Calculated properties

reaction HCOOH* → HCO* + OH* on Ru(10-15) precovered with 0.6 cymene per nm², 1.69 nm² cell, cymene: p-cymene by RPBE//rev-vdW-DF2 (remark: an adsorbed state may be short-lived; the search may have missed a lower arrangement of the layer) → activation barrier from the adsorbed reactant 0.53 eV
the reaction TiCl4* + SiH3* → TiCl3* + SiH3Cl* on Si-terminated C49-TiSi2(021) (axes a < c < b) by harmonic transition-state theory on RPBE//rev-vdW-DF2 (remark: a lower minimum lies just before the saddle; DFT didn't follow the whole path) → log10 of the forward rate constant in s⁻¹ (200 °C, per site at unit coverages) -2.5, log10 of the forward rate constant in s⁻¹ (300 °C, per site at unit coverages) 0.0, log10 of the forward rate constant in s⁻¹ (400 °C, per site at unit coverages) 1.8
pseudomorphic Cu film on Al(100), 1 monolayer by r²SCAN+rVV10 → work function 4.33 eV, shortest distance from the first layer to substrate Al 2.49 Å, magnitude of the top layer's Hirshfeld spin moment per atom 0.00 μB, top layer's d-band centre relative to the Fermi level -3.15 eV
orthorhombic LaNiSi₂ [#63], r2SCAN structure, axes c < a < b by HSE06 + Boltzmann transport with a constant mean free path (remark: the same calculation in r2SCAN missed its lab check; so anisotropic that a polycrystal's value can lie far from the mean) → ordinary weak-field Hall coefficient at 295 K (negative if electron-like) (field along a) 4.27 ×10⁻¹⁰ m³/C, ordinary weak-field Hall coefficient at 295 K (negative if electron-like) (field along b) -0.259 ×10⁻¹⁰ m³/C, ordinary weak-field Hall coefficient at 295 K (negative if electron-like) (field along c) 1.64 ×10⁻¹⁰ m³/C, ordinary weak-field Hall coefficient at 295 K (negative if electron-like) (averaged over directions) 1.88 ×10⁻¹⁰ m³/C
a free-standing (111) film of 2 cation layers cut from non-polar orthorhombic (Pbcn) ZrO2, indexed on a 5.0 × 5.6 × 5.2 Å cell, bare by LDA on r²SCAN+rVV10 geometries (remark: not checked against measurements; the Pbcn crystal isn't quite a minimum; it may have no barrier to the lower form; only metastable) → surface energy (mean of both faces) 1.42 J/m2, energy relative to the bulk monoclinic (P21/c) phase 1265.0 meV per cation, magnitude of the difference between its faces' vacuum levels 0.00 eV
α-cristobalite SiO2(101) with 4.9 single silanols per nm², Cl atom (in Cl2HMoOS; bonded to Mo; one of 2 alike) of the adsorbed product of the step O-MoOCl3* + H2S → O-MoOCl2(SH)* + HCl (earlier: MoOCl4 binds at O-H and loses Cl as HCl), coverage 0.61 per nm² by HSE06 ΔSCF on r²SCAN+rVV10 geometries (remark: not checked against measurements; the product may have lower forms) → core-level Cl 2p3/2 binding-energy shift (relative to Cl bonded to Mo in gaseous MoOCl4) -0.66 eV
OH-terminated 4H-SiC(0001) (one OH per surface Si atom), reaction Mo(CO)6 → Mo(CO)5* + CO, 0.98 nm² cell, gas at 10 Pa by transition-state theory on r²SCAN+rVV10 (remark: not checked against measurements; on the hexagonally stacked one of this polytype's two terraces) → Arrhenius activation energy of desorption of the gaseous product (250 °C) 0.08 eV, log10 of the prefactor of desorption of the gaseous product in s⁻¹ (250 °C) 13.8, log10 of the rate constant of desorption of the gaseous product in s⁻¹ (250 °C) 13.0
HF-promoted cleavage of the Si–F bond by H2O in aqueous Si(OSiH₃)₃–F (a model cluster for fluorinated SiO₂), 3 further explicit waters, etchant at 1 mol/L, associative path by r²SCAN-D4/SMD//B3LYP-D4 (remark: this method missed its lab check) → Gibbs energy barrier at 25 °C (largest rise from the reactants or any minimum reached first) 73.3 kJ/mol, log10 of the Eyring rate per bond in s⁻¹ (25 °C, 1 mol/L of etchant) -0.1